Simulation summary

According to LAK, a neutral S vacancy in SnGeSSe in R3m (28-atom cell, from the pure elements) (remark: doubtful: it includes the strain energy of another functional's geometry) has a formation energy of 1.8 eV. At the DFT-PBE level, a neutral Sr-site vacancy in Li₂SrHfGe₂ in P6̄2m (36-atom cell, chemical potentials of the pure elements) (remark: doubtful) shows a formation energy of 2.2 eV. At the SevenNet-0 (machine-learned potential) level, a neutral O-site vacancy (next to 3 Al) in ScAl₃O₆ in Cm (30-atom cell, chemical potentials of the pure elements) shows a formation energy of 7.5 eV. According to MACE-MPA-0+D3(BJ) (machine-learned potential), a neutral Ga-site vacancy (site 1 of 2) in Ga₂In₃As₅ in Cm (40-atom cell, chemical potentials of the pure elements) has a formation energy of 2.1 eV. At the SevenNet-l3i5 (machine-learned potential) level, a neutral Ni-site vacancy in KNi₂In₉ in P6/mmm (24-atom cell, chemical potentials of the pure elements) shows a formation energy of 0.6 eV. According to MACE-MPA-0 (machine-learned potential), the neutral O self-interstitial in LaYTa₂O₈ in P2 (24-atom cell, chemical potentials of the pure elements) has a formation energy of 1.1 eV. According to DFT (LDA), a neutral F-site vacancy in CsRbFCl in P4mm (32-atom cell, chemical potentials of the pure elements) (remark: doubtful: it includes the strain energy of another functional's geometry) has a formation energy of 5.3 eV. According to PET-OMat-S (machine-learned potential), a neutral Zn-on-Cd antisite (site 2 of 2) in ZnCd5Te6 in P31m (36-atom cell, from the pure elements) has a formation energy of 0.1 eV. At the MACE-MPA-0 (machine-learned potential) level, a neutral Ce-on-La antisite in CeLaH4 in R-3m (24-atom cell, from the pure elements) shows a formation energy of 0.4 eV. At the SCAN level, neutral P on the C site in Nb₂CP MAX phase (32-atom cell, chemical potentials of the pure elements) (remark: doubtful: it includes the strain energy of another functional's geometry) shows a formation energy of 1.0 eV. At the SevenNet-l3i5 (machine-learned potential) level, a neutral Sb-site vacancy (next to 4 Ga) in InGa₄AlSb₆ in R3 (24-atom cell, chemical potentials of the pure elements) shows a formation energy of 2.1 eV. At the DFT (LDA) level, a neutral N-site vacancy in HfNbCN in R3m (28-atom cell, chemical potentials of the pure elements) (remark: doubtful: it includes the strain energy of another functional's geometry) shows a formation energy of 3.0 eV. According to DFT-PBEsol, a neutral Mg-site vacancy in cubic perovskite potassium magnesium hydride (40-atom cell, chemical potentials of the pure elements) has a formation energy of 5.4 eV. At the DFT-PBEsol level, a neutral Pd-site vacancy in K₂PdC₂ in P3̄m1 (30-atom cell, chemical potentials of the pure elements) shows a formation energy of 1.6 eV. According to PET-OMat-S+D3(BJ) (machine-learned potential), a neutral S-site vacancy (site 1 of 2) in Sn₃S₂Se₄ in P3m1 (36-atom cell, chemical potentials of the pure elements) has a formation energy of 1.6 eV. According to MACE-MPA-0+D3(BJ) (machine-learned potential), a neutral Se-site vacancy (site 2 of 3) in Ga₄Se₃S in P3m1 (referenced to the elemental phases, 32 atoms per supercell, biaxial ε∥ = +2% in (0001)) has a formation energy of 2.9 eV. At the DFT-PBEsol level, neutral H in an interstitial position in wurtzite zinc(II) oxide in P6₃mc (36-atom cell, Zn-rich growth conditions) shows a formation energy of 1.0 eV. At the optB88-vdW level, a neutral C-site vacancy in LaBC in I4mm (24-atom cell, chemical potentials of the pure elements) (remark: doubtful: it includes the strain energy of another functional's geometry) shows a formation energy of 1.0 eV. According to revPBE, neutral Cr on the Au site in AuCrO₂ in R3̄m (28-atom cell, chemical potentials of the pure elements) (remark: doubtful: it includes the strain energy of another functional's geometry) has a formation energy of -1.0 eV. At the DFT-r2SCAN level, a neutral Ta-site vacancy in rhombohedral double perovskite Ba₂BiTaO₆ (40-atom cell, chemical potentials of the pure elements) (remark: doubtful: it includes the strain energy of another functional's geometry) shows a formation energy of 12.1 eV. At the DFT-r2SCAN level, neutral Pt on the Sb site in geversite (platinum diantimonide) (24-atom cell, Sb-rich growth conditions) shows a formation energy of 3.3 eV. At the MACE-MPA-0 (machine-learned potential) level, neutral Si on the Ge site (site 3 of 3) in GeSi₂ in Cm (36-atom cell, Ge-rich growth conditions) shows a formation energy of 0.0 eV. At the DFT-PBEsol level, neutral Gd on the Li site in LiGdSe₂ in R3̄m (28-atom cell, chemical potentials of the pure elements) shows a formation energy of -1.0 eV. At the PBE+D3(BJ) level, a neutral Hf interstitial in Hf2Pt2S7Se in P1 (24-atom cell, from the pure elements) shows a formation energy of -2.1 eV. According to rSCAN, neutral O in an interstitial position in alpha-germanium(IV) nitride (28-atom cell, N-rich growth conditions) (remark: doubtful: it includes the strain energy of another functional's geometry) has a formation energy of 1.2 eV. At the DFT (LDA) level, a neutral Cl-site vacancy in Na₃ClI₂ in P3̄m1 (24-atom cell, chemical potentials of the pure elements) (remark: doubtful: it includes the strain energy of another functional's geometry) shows a formation energy of 4.9 eV. According to DFT-PBEsol, a neutral Zn-site vacancy in HgZnTe₂ in P4̄m2 (32-atom cell, chemical potentials of the pure elements) has a formation energy of 1.9 eV. At the DFT-PBE level, a neutral Ca-site vacancy (site 2 of 2) in Ca₄In₄SbAs₃ in R3m (24-atom cell, chemical potentials of the pure elements) (remark: doubtful: it includes the strain energy of another functional's geometry) shows a formation energy of 2.5 eV. According to DFT-PBEsol, the neutral Te self-interstitial in BeHgZn₂Te₄ in Pm (32-atom cell, chemical potentials of the pure elements) has a formation energy of 1.4 eV. According to rSCAN, neutral H in an interstitial position in rock-salt hafnium monocarbide in Fm3̄m (32-atom cell, Hf-rich growth conditions) (remark: doubtful: it includes the strain energy of another functional's geometry) has a formation energy of 0.8 eV. According to DFT-PBEsol, a neutral H interstitial in InGa2P3 in P3m1 (24-atom cell, from the pure elements) has a formation energy of 1.7 eV. According to DFT-r2SCAN, a neutral Cu-site vacancy in ScCu₂N₂I in P6̄m2 (24-atom cell, chemical potentials of the pure elements) has a formation energy of 1.1 eV.